{"formula": "amorphous GaZnO_x (Ga/Zn = 1/1)", "case": "O atom (bonded to 2 Ga and 1 Zn; 3.54 Å from the defect) at interstitial H (charge +1; as a hydroxyl; nearest metals Ga at 2.4 Å, Ga at 2.4 Å, Zn at 2.5 Å, Zn at 2.6 Å and Zn at 2.9 Å)", "xc": "HSE06 on r2SCAN geometries", "remark": "such values missed their lab check; a learned potential made the glass; the sign means little, as η is near 1", "quadrupole coupling C_Q of ¹⁷O [MHz]": -4.87}